crystal & space group & system & functional & remark & result \\
\hline
NbMo6 & R-3 & - & r2SCAN & - & volume 15.9 Å³ per atom \\
In4NP3 & Amm2 & Ge substituting for In (next to 4 P), 1 in 16 & HSE06 & doubtful: it includes the strain energy of another functional's geometry & substitution energy -0.20 eV \\